{"formula": "Pb3P6O6N8", "sg": "P-3, no. 147", "xc": "r²SCAN", "average Pb Bader charge [e]": 1.52, "average P Bader charge [e]": 3.70, "average O Bader charge [e]": -1.53, "average N Bader charge [e]": -2.20}